Computed values

Calculations on an In atom (bonded to 5 O; 3.43 Å from the defect) at an O vacancy (charge 0; the missing O was bonded to 2 In and 1 Ga; nearest metals In at 1.7 Å, In at 1.8 Å, Ga at 2.2 Å, Ga at 2.9 Å and In at 3.4 Å) in amorphous InGaZnO4 of low density (5.24 g/cm³) with r²SCAN (remark: not checked against measurements; a learned potential made the glass; with the core hole its sign may differ) yield an initial-state indium 1s core-electron binding energy minus its mean value in the film without defects of 0.27 eV and an initial-state In 1s core-level shift (CLS) from the same atom's binding energy in the pristine structure of -0.10 eV.
With CCSD(T)//ωB97X-D3(BJ), we obtain for the gas-phase ion-pair process e⁻ + BCl₂(OSiH₃) → BCl₂⁺ + SiH₃O⁻ + e⁻ (remark: not checked against measurements) an E_th (thermochemical, 0 K) of 10.53 eV.
Calculations on BH on Ni(111) (cell cross-section 0.85 nm^2) with optB88-vdW//rev-vdW-DF2 (remark: not checked against measurements) yield an average formation energy per adsorbed species at 1.2 per square nanometre, relative to BH₃ and H₂ in the gas phase of -1.39 eV, an average formation energy per adsorbed species at 4.7 per square nanometre, relative to BH₃ and H₂ in the gas phase of -1.44 eV, an average formation energy per adsorbed species at 7.1 per square nanometre, relative to BH₃ and H₂ in the gas phase of -1.45 eV, an average formation energy per adsorbed species at 9.4 per square nanometre, relative to BH₃ and H₂ in the gas phase of -1.46 eV, an average formation energy per adsorbed species at 11.8 per square nanometre, relative to BH₃ and H₂ in the gas phase of -1.42 eV and an average formation energy per adsorbed species at 14.2 per square nanometre, relative to BH₃ and H₂ in the gas phase of -1.35 eV.
Calculations on 3C-SiC (space group F-43m) with 0.926% of the C atoms replaced by N (4.5×10²⁰ cm⁻³) (without spin-orbit coupling, periodic arrangement of neutral dopant atoms, undoped bulk r2SCAN cell dimensions) with LAK on r2SCAN geometries (remark: the same calculation in HSE06 missed its lab check) yield an optical effective mass of the undoped host in the rigid-band approximation at the same electron concentration of 0.337 m_e and an unscreened plasma energy E_p for an equal density of conduction electrons in the frozen band structure of the undoped crystal of 1.35 eV.
With DLPNO-CCSD(T)/CBS//B3LYP-D4 plus ωB97M-V/SMD solvation, we obtain for Si–N bond cleavage by aqueous HF₂⁻ in the silicon nitride cluster model Si(NHSiH₃)₃-NH₂ (3 additional explicit H₂O, etchant at 1 mol L⁻¹, associative reaction path) (remark: this method missed its lab check; ωB97M-V's Si-N barriers are far below those from measured etch rates) a maximum Gibbs energy rise from the reactants or any minimum to a later transition state at 25 °C of 43.4 kJ/mol and a log10(k_Eyring/s⁻¹) per bond at 25 °C with 1 mol/L etchant of 5.2.
With ωB97M-V//ωB97X-D3(BJ), we obtain for gas-phase abstraction from Al(CH₃)₂Cl by atomic chlorine to form Al(CH₂)(CH₃)Cl and HCl (remark: this method missed its lab check on activation energies; the saddle lies below the separated products) an enthalpic barrier at 298 K from infinitely separated reactants along the doublet reaction path of -32.8 kJ/mol.
With HSE06 (relaxed in HSE06) + transition-state theory with r2SCAN prefactors, we obtain for amorphous indium gallium zinc oxide (In:Ga:Zn = 2:1:1 in atomic ratio) with interstitial hydrogen (171-atom supercell, sample 7) (remark: a learned potential made the glass; the activation energy is too high, to judge by measurements) an activation energy E_a for diffusion of the defect with charge +1 between 100 and 400 °C of 1.17 eV and an Arrhenius pre-exponential of the diffusivity as log10(D_0 in cm²/s), q = +1, T = 100–400 °C of -0.9.
Calculations on a shorted PbTiO₃-based FeCAP (P4mm phase, (001) orientation) with Pt(001) electrodes (17 cation planes thick, ending in PbO, at -2% biaxial strain, fcc Pt strained to fit the film, abrupt single-domain model, planes counted from the interface that the polarization points away from) with r2SCAN+rVV10 (remark: not checked against measurements) yield a mean Bader charge per cation in cation plane 13 of 1.43 e, a mean Bader charge per cation in cation plane 14 of 2.27 e, a mean Bader charge per cation in cation plane 15 of 1.43 e, a mean Bader charge per cation in cation plane 16 of 2.28 e and a mean Bader charge per cation in cation plane 17 of 1.12 e.
Calculations on the adsorbed product of the step HfCl4 → HfCl3* + Cl* on ZnO(101̄0) (wurtzite, clean surface) (adsorbed at a surface density of 0.75 × 10¹⁴ per cm²) with r2SCAN on r2SCAN+rVV10 geometries (remark: the product may have lower forms) yield a change in the vacuum energy level from the adsorbate-free to the adsorbate-covered surface of 0.43 eV.
With transition-state theory on rev-vdW-DF2//r2SCAN+rVV10, we obtain for the reaction [C2H3O2]* + Ru(chd)(CO)3 → [C2H3O2]Ru(chd)(CO)2* + CO (Ru(chd)(CO)3 = tricarbonyl(1,3-cyclohexadiene)ruthenium) at a full inhibitor layer of acetic acid (bound by AcOH → C2H3O2* + ½ H2; 7.6 per nm²), less one molecule per cell, on bare Ru(0001) (1.57 nm² cell, gas at 10 Pa) (remark: not checked against measurements; from a constrained structure, not a true saddle; with estimated vibrations) a log10 of the rate constant from the adsorbed state in s⁻¹ at 250 °C of -11.3.
Calculations on a boron dopant on an oxygen site in alpha-quartz germanium(IV) oxide with r2SCAN with HSE06 band edges (remark: the host's gap may be too narrow; the carriers probably lie mostly on the host's atoms) yield a (-/+) level relative to the valence band maximum of 4.42 eV and a (-/+) level's depth below the conduction band minimum of 1.07 eV.
Calculations on the gas-phase dissociation Ta(SiMe3)Cl4⁺ (rearranged) → Ta(SiMe3)Cl3 + Cl⁺ with ωB97M-V//ωB97X-D3(BJ) (remark: not checked against measurements) yield a D(0 K) of 9.77 eV.
With HSE06, we obtain for Sb on Te's site in free-standing monolayer 2H-MoTe2 (remark: a lower bound, as the guest's own compounds aren't counted; not checked against measurements) a defect formation energy in the neutral charge state, Mo-rich limit, elemental solid Sb reference of 0.87 eV and a defect formation energy in the neutral charge state, Te-rich limit, elemental solid Sb reference of 1.37 eV.
Calculations on Ni grown pseudomorphically on the clean (100) surface of cubic TaN with PBEsol (remark: the same calculation in r2SCAN+rVV10 missed its lab check on wetting; depends on the slab's thickness, as the crystal is unstable; a layer relaxed to another structure in this method; includes a change of the substrate itself; a soft, vacancy-free slab, unlike the real crystal; the slab's layers can slide, which moves energies by 0.2 eV) yield a layer-resolved formation energy per atom, ML 2, relative to unstrained bulk metal of -0.03 eV.
Calculations on wurtzite AlN with Y on 16.7% of the cation sites ((0001) film at 0% biaxial strain, one quasi-random Al40Y8N48 cell) with r2SCAN+rVV10 (remark: not checked against measurements) yield an a of 3.224 angstrom and a lattice parameter c of 5.074 angstrom.
With rev-vdW-DF2, we obtain for HO₂ adsorbate on the clean (111) surface of copper (not dissociated, surface concentration 1.14E14 cm-2) (remark: the same calculation in r2SCAN+rVV10 missed its lab check; at best metastable, as a reacted form is lower in r2SCAN+rVV10) an E_ad (negative values indicate attraction to the surface) of -1.76 eV.
With r²SCAN, we obtain for a tin dopant on a silicon site in tetragonal hafnium(IV) silicate (HfSiO₄) (space group I4₁/amd) a nearest-neighbor Sn-O distance (charge state 0) of 1.89 angstrom, a distance of the Sn atom from the lattice site, charge 0 of 0.00 angstrom, a nearest-neighbor Sn-O distance (charge state -2) of 2.06 angstrom and a distance of the Sn atom from the lattice site, charge -2 of 0.63 angstrom.
With LAK, we obtain for hexagonal SrZnSi (space group P6₃/mmc) (structure optimized with r2SCAN) a G/A (ballistic) across (0001) of 0.0385 ×10¹⁵ S/m², a G/A (ballistic) across (101̄0) of 0.0819 ×10¹⁵ S/m², a G/A (ballistic) across (112̄0) of 0.0821 ×10¹⁵ S/m² and a G/A (ballistic) across (101̄1) of 0.0778 ×10¹⁵ S/m².
With B2GP-PLYP-D3(BJ)//ωB97X-D3(BJ), we obtain for gaseous IrCl3Br (name: bromotrichloroiridium) (remark: a ground state's spin is unsure) a relative electronic energy of the doublet state (quartet = 0) of 0.06 eV.
Calculations on the reaction O-[C4H12NSi]* + Ru(EtCp)2 → O-Ru(EtCp)* + [C4H12NSi]EtCp (Ru(EtCp)2 = bis(ethylcyclopentadienyl)ruthenium) at a full inhibitor layer of bis(dimethylamino)dimethylsilane (bound by SiMe2(NMe2)2 + H* → SiC4H12N* + C2H7N; 1.8 per nm²), less one molecule per cell, on amorphous Al₂O₃ with 7.2 OH/nm² (simulation cell cross-section 1.11 nm²) with rev-vdW-DF2//r2SCAN+rVV10 (remark: not checked against measurements; a higher saddle may lie on the way; from a constrained structure, not a true saddle; one patch of a glass that a learned potential made; the slab has a lower form) yield an energy of the transition state with respect to the separated reactants of 3.09 eV and a ΔE‡ (from the adsorbed state) of 4.15 eV.
Calculations on the gas-phase dissociative electron attachment e⁻ + HfCpF → HfF⁻ + Cp with ωB97M-V//ωB97X-D3(BJ) (remark: not checked against measurements; spin-contaminated) yield an E_th (thermochemical, 0 K) of 4.28 eV.
Calculations on the reaction TiCpCl3* + H* → TiCpCl2* + HCl* on Al-terminated γ-TiAl(110) with optB88-vdW//rev-vdW-DF2 (remark: the same calculation in rev-vdW-DF2 missed its lab check; probably too high; only an estimate, as no saddle converged; the top lies below the separated reactants or products) yield an E_a relative to separately adsorbed reactants of 0.92 eV.
Calculations on gaseous HfH(vinyl)3 (name: hydridotrivinylhafnium) with PBE0-D3(BJ)//ωB97X-D3(BJ) (remark: not checked against measurements) yield a vertical ionization energy of 9.29 eV, an adiabatic ionization potential with rearrangement of the cation of 6.36 eV, an adiabatic electron affinity including structural rearrangement of the anion of 0.43 eV and an anion vertical detachment energy (after anion rearrangement) of 0.67 eV.
Calculations on a silicon interstitial adjacent to germanium at a substitutional site in diamond cubic elemental silicon (charge +1, spin 1/2, about Cs symmetry, nucleus: Si with 5 Si at 2.35 to 2.47 Å, 2.41 Å from the atom with the most spin, mean of 2 alike) with HSE06 (remark: this charge is never the stable one) yield a net spin within the atom's Voronoi cell of 0.044 electrons, a PAW-sphere s spin population of the atom of 0.005 electrons, a spin-up minus spin-down p occupation in the atom's PAW sphere of 0.009 electrons and an integrated d spin density inside the atomic PAW sphere of 0.003 electrons.